When an ordered monolayer of the carboxylic acid C7H5F9O2 (R-COOH → RCOO* + ½ H2, R = 1H,1H,2H,2H-perfluorohexyl) on bare Co(0001) (2.72 molecules per nm², 1 per cell) is calculated with rev-vdW-DF2 (remark: not checked against measurements; uncertain by about 0.2 μB), the Δμ_spin of the ferromagnetic slab (coated − uncoated) is -0.1 μB per molecule. When an ordered monolayer of the thiol C11H24OS (R-SH → RS* + ½ H2, R = 11-hydroxyundecyl) on bare Ni(111) (5.5 molecules per nm², 2 per cell) is calculated with rev-vdW-DF2 (remark: not checked against measurements; uncertain by about 0.2 μB), the Δμ_spin of the ferromagnetic slab (coated − uncoated) is -0.3 μB per molecule.